r²SCAN predicts that the (011) face of AlNi3Y4 (No. 25) (terminated by Y over Y and Ni) has a work function Φ of 3.00 eV.